δ-molybdenum mononitride (P63mc); B3LYP; ΔE_f: -0.3 eV/atom [observed: MoN (phase not stated): formation enthalpy = -17 kcal/mol]